- Ge2Si7C (R3m, No. 160): r2SCAN-L D(E) averaged from about 0.4 eV below to about 0.4 eV above E_F 0.057 states/eV per atom
- fluorite plutonium dioxide, neutral H interstitial, 24-atom cell: GGA-PBEsol total spin moment m_s of the cell 33 μ_B, maximum site-projected spin moment 3.763 μ_B